First-principles data

formula & space group & system & theory & remark & highest Γ-point phonon frequency [cm⁻¹] \\
\hline
hexagonal SrHgSn & P6$_{3}$mc, no. 186 & -2% uniaxial strain along [0001] & DFT-r2SCAN & without LO-TO splitting & 140 \\